monoclinic AgHgBiS3 [Cc, no. 9]; DFT-LDA; direction-averaged hole mass mh (harmonic mean): 0.441 m_e
rhombohedral LaSbSc2O6 [R32, no. 155], under an applied pressure of 8 GPa; GGA-PBEsol; direction-averaged hole mass mh (harmonic mean): 1.188 m_e
orthorhombic CdHgPBr [Pmm2, no. 25]; vdW-DF-cx (remark: doubtful); direction-averaged hole mass mh (harmonic mean): 0.469 m_e
rhombohedral In3Al4P3As4 [R3m, no. 160], -0.8% (0001) biaxial strain; GGA-PBEsol; direction-averaged hole mass mh (harmonic mean): 0.233 m_e; strain-induced change in total energy: 1.450 meV per atom; mean in-plane normal stress in the tension-positive convention: -1.204 GPa
orthorhombic SnGeSi2O8 [Imm2, no. 44]; DFT-LDA; direction-averaged hole mass mh (harmonic mean): 1.317 m_e
InAl2N3 [Cm]; GLLB-SC; direction-averaged hole mass mh (harmonic mean): 0.750 m_e
monoclinic GeSi3O8 [C2/m, no. 12], under an applied pressure of 6 GPa; RPBE+D3; direction-averaged hole mass mh (harmonic mean): 1.263 m_e
Pb2HfTiO6 [I4mm], at 7.5 GPa; r²SCAN; direction-averaged hole mass mh (harmonic mean): 0.496 m_e